Simulation summary

HSE06//r2SCAN+rVV10 predicts that the removal of one surface atom as GaBr3(g) on rearranged variant of OH/a-InGaZnO₄ after 5.2 Br-for-OH substitutions per nm² (surface area of 1.16 nm² per cell) (remark: not checked against measurements; a rebuilt layer, which a real surface needn't reach; an upper bound; one patch of a glass that a learned potential made) has a removal energy (at the easiest site found, with any ligands taken from the surface) of 3.75 eV.

r2SCAN ΔSCF on r2SCAN+rVV10 geometries gives a surface Ru atom (bonded to 9 Ru, and to O and Al of the adsorbate; level with the adsorbate-free surface's top heavy atom) beside intact adsorbed AlMe2(OiPr) on bare Ru(0001) (coverage 0.99 per nm²) (remark: its lab check passed, but had no case like this; at best metastable, as a reacted form is lower) a core-level Ru 3d5/2 binding energy (from the Fermi level, calibrated to one measured line) of 279.85 eV, a core-level Ru 3d5/2 binding-energy shift (relative to the substrate's own line) of -0.14 eV, an initial-state part of the Ru 3d5/2 shift (relative to the substrate's own line) of -0.11 eV and a final-state (screening) part of the Ru 3d5/2 shift (relative to the substrate's own line) of -0.03 eV.

rev-vdW-DF2//r2SCAN+rVV10 gives the reaction O-Zr(NMe2)3* + H2O → O-Zr(NMe2)2(OH)* + HNMe2 (co-reactant's ligand exchange; following O-H* + Zr(NMe2)4 → O-Zr(NMe2)3* + HNMe2; the grafted Zr is bonded to one O and one OH of the surface) on OH-terminated α-cristobalite SiO₂(101), 4.9 single SiOH/nm² (A = 1.63 nm² per surface cell) (remark: not checked against measurements; the starting surface has a lower form) an adsorption energy before reaction (negative if bound) of -0.64 eV and a reaction energy (from the separated reactants to the separated products, at the best site found) of -0.60 eV.

DD-r2SCAN predicts that interstitial Co in monoclinic HfO2 (P21/c) (net spin 1 μB at charge +2 and 2 μB at charge +1) has a mass-weighted displacement ΔQ between the charge states (+2/+1) of 2.15 amu^½ Å and a largest displacement of an atom between the charge states (+2/+1) of 0.15 Å.

RPBE//rev-vdW-DF2 gives CHCHC adsorbed on the Mo(321) surface (remark: the same calculation in rev-vdW-DF2 missed its lab check) a formation energy (against CH4(g) and H2(g)) of 2.88 eV.

PBEsol on r2SCAN+rVV10 geometries gives a nonpolar o-phase (Pbcn) ZrO₂ (001) film with 8 layers of metal ions and vacuum on both sides (indices in the a, b, c = 5.0, 5.6, 5.2 Å setting, adsorbate-free) (remark: not checked against measurements) an energy of the crystal that it was cut from relative to the bulk monoclinic (P21/c) phase of 159.5 meV per cation.